DFT results

LuCmO3 [Cm] | r²SCAN | E_form -3.66 eV per atom
ordered CaMg0.5Cd1.5 [P6_3/mmc, #194] | r²SCAN | volumetric mass density 4.81 g cm⁻³ | formation energy with respect to competing phases -7 meV per atom | DOS at the Fermi level 0.47 per eV per atom
SrFeAsO [P6_3mc, #186] | a learned potential, on a structure that the potential relaxed and DFT didn't | mean atomic volume of the structure optimised with a machine-learned potential and not with DFT 20.13 Å3/atom | energy of formation ΔE_f from a machine-learned interatomic potential at the geometry optimized with that potential rather than DFT -1.483 eV per atom | ΔE_MLIP vs. competing phases (MLIP-relaxed, not DFT-relaxed) 164 meV per atom
KPF6 [R-3, #148], start: r²SCAN | GW (G0W0 from r²SCAN) | theoretical E_gap 13.33 eV
HfIBr [P21/m] | HSEsol | E_form -1.11 eV per atom
lithium vanadium nitride LiV3N4 [Pnnm, #58] | r²SCAN | E_form -1.20 eV per atom
Sc2Tl intermetallic [P6_3/mmc, #194] | GGA-PBE | volumetric mass density 6.96 g cm⁻³ | energy of cohesion 3.69 eV per atom | DOS at the Fermi level 1.18 per eV per atom
sodium bismuth copper oxide NaBiCu2O4 [P4/nmm, #129] | r²SCAN | net magnetization 0.00 μ_B/atom
CeNiPt6 intermetallic [Fm-3m, #225] | the learned potential PET-OMATPES, at its own relaxed structure and not DFT's | MLIP-relaxed volume 16.20 Å3/atom | E_f (MLIP energies, MLIP-relaxed geometries) -0.480 eV per atom | energy relative to competing phases from a machine-learning potential at its own optimized geometries 144 meV per atom
rubidium thallium indium iodide Rb5Tl2In2I9 [P-6m2, #187] | r²SCAN | V/N 47.5 Å3/atom
sodium bismuth sulfide NaBiS2 [C2/c, #15] | r²SCAN+rVV10 | volumetric mass density 5.25 g cm⁻³ | formation energy with respect to competing phases 20 meV per atom | energy of cohesion 3.33 eV per atom
SrIn2S4 [Cmcm], gap: HSE06, wavelength: 589, thickness: 500 | r²SCAN+rVV10 with independent particles and HSE06's gap, at long wavelengths | long-wavelength refractive index (IPA) 2.62 | long-wavelength birefringence in the independent-particle approximation 0.066